Computed values

1. layered h-ZnO (constrained flat) with 8.33 cat.% Na and charge-compensating oxygen vacancies (4.17% of O sites), unstressed, disorder represented by a single Zn44Na4O46 quasirandom cell: r2SCAN+rVV10 mean Bader charge of Zn 1.29 e, mean Bader charge of Na 0.85 e, mean Bader charge of O -1.31 e